crystal  symmetry  system  measured  theory  remark  result
hexagonal diamond silicon  P63/mmc  +1.5% shear strain between [0001] and [1-100]  unstrained Si (phase not stated): electron mass 0.19 m_e (lowest value of the anisotropic mass)  DFT-r2SCAN  doubtful  mean electron mass 0.27 m_e
CsGeBiCl6  P312  -  -  PET-OMAD-S (machine-learned potential)  -  energy of formation -1.22 eV/atom
orthorhombic VNiSi  Pnma  -3% biaxial strain in the (010) plane  -  BLYP  -  theoretical band gap 0.00 eV
monoclinic Ga2Hf2O7  C2/m  -  -  GW (G₀W₀@HSE06)  -  theoretical band gap 4.99 eV
C3H6N8  P-1  at 2 GPa  -  DFT (LDA)  doubtful  mean electron mass 4.23 m_e
tetragonal Ta4Ni  I4/m  -  -  BEEF-vdW  -  density of states within about 0.2 eV of the Fermi level 1.106 states/eV per atom
CS14  R-3m  at 2 GPa  -  HSE06+D3  -  change in volume -16.60 %
orthorhombic Ta3MoSe8  Imm2  -0.5% uniaxial strain along [100]  -  rev-vdW-DF2  -  volume 21.7 Å³/atom
cubic Mn3Se4  Fd-3m  -  -  DFT-r2SCAN  -  energy of formation -0.80 eV/atom
Ca2AlTaO6  Fm-3m  -  -  SevenNet-0+D3(BJ) (machine-learned potential)  -  shear modulus (Hill average) 100.5 GPa; Young's modulus (Hill average) 255.1 GPa; elastic constant C11 325.2 GPa; elastic constant C12 113.5 GPa; elastic constant C44 97.08 GPa; Poisson's ratio (Hill average) 0.269
tetragonal HfTa4W5  P4/mmm  +2.4% shear strain between [100] and [001]  -  DFT-r2SCAN  -  density of states within about 0.2 eV of the Fermi level 0.883 states/eV per atom; energy relative to the unstrained cell 2.198 meV/atom; shear stress 1.686 GPa
hexagonal ScIrNiGa  P63mc  -  -  PET-OMat-S (machine-learned potential)  without LO-TO splitting  top optical phonon 232 cm-1
ZrSi2-type hafnium digermanide  -  +3% uniaxial strain along [100]  -  PET-OMAD-S (machine-learned potential)  -  energy relative to the unstrained cell 6.276 meV/atom; uniaxial stress, positive in tension 3.904 GPa
A15 V3Sn  Pm-3n  -  -  PET-OMat-S (machine-learned potential)  without LO-TO splitting  top optical phonon 247 cm-1
Sr2ZrPbO6  C2/m  -  -  DFT-r2SCAN  -  theoretical band gap 2.72 eV
Cs2Rb2Cu2PAs  Pm  -  -  DFT (LDA)  doubtful: it includes the strain energy of another functional's geometry  energy of formation -0.36 eV/atom
half-Heusler TiPtGe  F-43m  +2.4% biaxial strain in the (110) plane  -  DFT-r2SCAN  -  volume 18.0 Å³/atom
tetragonal BaRh2Sb2  I4/mmm  -  -  DFT-PBEsol  -  density of states within about 0.2 eV of the Fermi level 0.734 states/eV per atom
rhombohedral SrMg2Au2In2  R-3m  -  -  DFT-PBEsol  -  density of states within about 0.2 eV of the Fermi level 0.411 states/eV per atom
tetragonal MgPt2Al  P4/mmm  +1% uniaxial strain along [001]  -  DFT (LDA)  -  volume 14.6 Å³/atom
hexagonal germanium dibromide  P63mc  -  -  MS2  -  mean electron mass 0.39 m_e
tetragonal ZrMnPt2  I-4m2  spins up-up-down  -  DFT (LDA)  -  density of states within about 0.4 eV of the Fermi level 0.685 states/eV per atom; spin polarisation near the Fermi level -7.97 %; largest spin moment on one atom 3.128 μB; energy relative to the parallel start 74.58 meV per Mn atom
tetragonal Co2WSi2  I4/mmm  -  -  PET-OMat-S (machine-learned potential)  -  bulk modulus 219 GPa
monoclinic Na2CdPbO4  P2/m  -  -  DFT-PBEsol  -  mean electron mass 0.28 m_e